First-principles data

r2SCAN+rVV10 run on C9H5BrO2 (space group P21, no. 4) finished: E_form = -0.14 eV atom⁻¹
DFT (r2SCAN) run on Au6Zn (space group R-3m) finished: E_form = -0.04 eV atom⁻¹